DFT results

interstitial F near the interface of amorphous HfO2 on amorphous InGaZn4O7, 4.6 Å into the amorphous HfO2 from interface 1, bonded to 2 Hf at charge +1, bonded to 3 Hf at charge -1 by r2SCAN (remark: one site in one model; includes a wider rearrangement of the stack; involves a charge at which the stack's own anions bond to each other; its depth differs with its charge; the same calculation in HSE06 missed its lab check) -> ε(+1/-1) − E_VBM, a-InGaZn4O7 0.53 eV